Calculated properties

| formula | symmetry | system | method | remark | result |
|---|---|---|---|---|---|
| Zr2MoRh | P4/mmm | neutral Mo vacancy, 32-atom cell, from the pure elements | MACE-MPA-0 (machine-learned potential) | - | formation energy 1.42 eV |
| triclinic Ag₂Si₄Bi₅As | P1, #1 | - | PET-OMAD-S (machine-learned potential) | - | atomic volume 28.2 Å³ per atom |
| CaSn4O9 | C2 | - | PBEsol+D3(BJ) | doubtful: it includes the strain energy of another functional's geometry | enthalpy of formation -1.76 eV/atom |
| RhAsP | P21/c | - | DFT-r2SCAN | - | enthalpy of formation -0.67 eV/atom |
| tetragonal BaAu₂AgGa(100) slab | I4̄m2, #119 | 4.4 Å thick film | DFT-r2SCAN | - | mean nearest-neighbor separation 2.724 Å; film thickness t from the outermost nuclear positions 4.161 Å; smallest interatomic separation 2.540 Å |
| AlGa3S3Se | Cm | - | rev-vdW-DF2 | - | a-axis lattice constant 6.306 Å; length of lattice vector b 3.644 Å; c-axis length 15.73 Å; volumetric mass density 3.779 g/cm³; mean nearest-neighbor separation 2.379 Å; avg. distance from S to its 3 NNs 2.363 Å |
| trigonal Mg₃IrZn₈ | P3m1, #156 | Ag replacing Mg (next to 4 Mg and 12 Zn), 1 of 9 replaced | SevenNet-0 (machine-learned potential) | - | substitution energy E_sub 0.02 eV |
| rhombohedral La₃Y₃ScSe₈ | R3̄m, #166 | neutral Se vacancy (5-fold site), supercell size: 30 atoms | DFT-PBEsol | - | electronic density of states near the Fermi level (within about 0.4 eV) 0.527 states/eV per atom |